{"formula": "polar Pca2₁ ZrO2 containing Ca on 6.25% of cation sites together with compensating O-site vacancies on 3.12% of O sites", "case": "single-domain (001) epitaxial film at +2% in-plane biaxial strain, single Zr30Ca2O62 SQS, 1 ∥ long axis, 3 ∥ polarization defined relative to the fluorite phase", "xc": "r2SCAN+rVV10", "remark": "the polar phase is strongly distorted", "clamped-ion elastic constant C33 [GPa]": 411}